Simulation summary

unsupported (111) nanosheet comprising 6 cationic layers of m-Hf<sub>0.5</sub>Zr<sub>0.5</sub>O<sub>2</sub> (P21/c), Hf and Zr in alternate planes, bare, doped with 2 Gd for Hf and 1 O vacancy per 49 Å² cell, dopants in the second cation layer by r2SCAN+rVV10 (remark: not checked against measurements) -> solution energy (taking up bixbyite Gd2O3 and giving off monoclinic HfO2) 0.049 eV per Gd, change on doping in the vacuum-level step (face near the dopants minus far face) -0.79 eV